PBE+D3(BJ) predicts that the (100) surface of Zn3O2S in Imm2 (5.2 Å film) has a computed bandgap of 1.93 eV.